DD-r²SCAN predicts that the point defect Ge_{Al} in alpha-aluminum(III) oxide (net spin moment: 0 μB for charge +1, 1 μB for charge 0) (remark: one charge is never the lowest (negative U); from an extrapolated curve; such barriers missed their lab check, and real ones can be far lower) has a classical barrier for electron capture at charge state +1 (configuration-coordinate diagram) of 0.07 eV.
r2SCAN meta-GGA predicts that Mg on In's site next to a vacancy of In in bixbyite In2O3 in Ia-3 (on the In site with 6 O neighbours at a mean 2.18 Å and the In site with 6 O neighbours at a mean 2.19 Å, net spin 2 μB at charge 0 and 1 μB at charge -1) (remark: such barriers missed their lab check, and real ones can be far lower) has a classical barrier for electron capture at charge state 0 (configuration-coordinate diagram) of 0.09 eV.
r2SCAN meta-GGA predicts that the S_{O}–V_{O} complex in monoclinic gallium sesquioxide (3-fold Ga-coordinated O site (mean distance 1.91 Å) and 3-fold Ga-coordinated O site (mean distance 1.91 Å), total magnetic moment 1 μB for q = +1 and 0 μB for q = 0, metastable configuration for q = 0) (remark: one charge is never the lowest (negative U); the host also self-traps holes; from an extrapolated curve; such barriers missed their lab check, and real ones can be far lower) has a classical hole capture barrier at charge 0 from the configuration coordinate diagram of 0.10 eV.
HSE06 hybrid DFT predicts that Au on Ti's site in rutile TiO2 in P42/mnm (net spin 1 μB at charge 0 and 0 μB at charge -1, in a metastable form at charge 0 and -1) (remark: one charge is never the lowest (negative U); depends on the cell's size; a lower state was found; such barriers missed their lab check, and real ones can be far lower) has a classical barrier for electron capture at charge state 0 (configuration-coordinate diagram) of 0.28 eV and a Marcus-theory energy barrier to electron capture, initial charge 0 of 0.22 eV.
HISS gives the Al_{Si}–Ga_{Si} complex in c-elemental silicon (net spin moment: 0 μB for charge 0, 1 μB for charge -1) (remark: from an extrapolated curve; such barriers missed their lab check, and real ones can be far lower) a classical barrier for electron capture at charge state 0 (configuration-coordinate diagram) of 0.07 eV.
HSE06 hybrid DFT predicts that the Sn_{Si}–H_{i} complex in α-quartz silicon(IV) oxide (net spin moment: 0 μB for charge +1, 1 μB for charge 0) (remark: such barriers missed their lab check, and real ones can be far lower) has a classical hole capture barrier at charge 0 from the configuration coordinate diagram of 1.36 eV and a Marcus hole-capture barrier, q = 0 of 0.67 eV.
HSE06 hybrid DFT gives the Sn_{Ga}–V_{Zn} complex in indium gallium zinc oxide in P2/m (ordered-cation model, N↑ − N↓ equivalent to 1 μB at q = +2 and 0 μB at q = +1) (remark: one charge is never the lowest (negative U); the carrier changes its orbital on the way; such barriers missed their lab check, and real ones can be far lower) a classical barrier for electron capture at charge state +2 (configuration-coordinate diagram) of 0.03 eV, a Marcus-theory energy barrier to electron capture, initial charge +2 of 0.05 eV and a Marcus hole-capture barrier, q = +1 of 0.03 eV.
r2SCAN meta-GGA gives the O_{C}–H_{i} complex in 4H-carborundum in P63mc (hexagonal C site, spin moment 0 μB in charge state +3 and 1 μB in charge state +2) (remark: one charge is never the lowest (negative U); the pair isn't bound at some charges; one vibration describes it poorly; such barriers missed their lab check, and real ones can be far lower) a classical hole capture barrier at charge +2 from the configuration coordinate diagram of 0.01 eV and a Marcus hole-capture barrier, q = +2 of 0.01 eV.